Relaxed structures from a DFT study of the gas-phase ligand exchange NiCl2 + In(CH3)3 → Ni(CH3)Cl + In(CH3)2Cl

They can include metastable forms and fragments. Learned potentials proposed many of the starting structures.

The products' complex (3 C, 2 Cl, 9 H, 1 In and 1 Ni atoms, triplet), relaxed in ωB97X-D3(BJ):
16
pbc="F F F"
Ni -0.779 0.236 1.895
Cl -1.409 -1.436 0.497
Cl -0.541 1.954 0.432
In -0.281 0.049 -1.265
C 1.76 -0.468 -1.027
H 1.973 -1.451 -1.474
H 2.413 0.283 -1.494
H 1.981 -0.512 0.049
C 0.566 -0.086 3.251
H 0.245 -0.924 3.893
H 1.527 -0.338 2.777
H 0.69 0.823 3.865
C -1.825 0.417 -2.668
H -2.017 -0.475 -3.282
H -1.561 1.254 -3.332
H -2.742 0.675 -2.118

An intermediate (3 C, 2 Cl, 9 H, 1 In and 1 Ni atoms, triplet), relaxed in ωB97X-D3(BJ):
16
pbc="F F F"
Ni -0.013 0.197 -2.195
Cl -1.127 1.936 -1.325
Cl -0.98 -1.296 -3.369
In -0.395 0.311 0.534
C 0.812 1.516 1.793
H 1.581 0.908 2.292
H 1.307 2.287 1.185
H 0.206 2.012 2.565
C -1.892 -1.189 0.53
H -2.814 -0.808 0.995
H -1.558 -2.077 1.088
H -2.104 -1.477 -0.509
C 1.467 -0.44 -0.951
H 1.884 -0.99 -1.816
H 2.199 0.325 -0.652
H 1.426 -1.216 -0.165
